Simulation summary

Formula  Space group  System  Functional  HER driving force of conduction-band electrons at pH 7 from HSE06 [eV]  OER driving force of photogenerated holes at pH 7 from HSE06 [eV]  HSE06 minimum band-edge margin for overall water splitting at neutral pH [eV]
(11-20)-oriented layered LiNbO2 surface  -  against: water  band alignment (HSE06, as a correction to r2SCAN)  2.92  -1.72  -1.72
Ba3In2O5Cl2  I4/mmm  (001) surface, against: water  band alignment (HSE06, as a correction to r2SCAN)  0.75  0.94  0.75